Computed values

Within DFT (PBEsol), HgGa4As4S in No. 160 is found to have a volume of 23 Å³/atom.